Simulation summary

* RbHfBr3 [P63/mmc]: r²SCAN average volume per atom 31.4 A^3/atom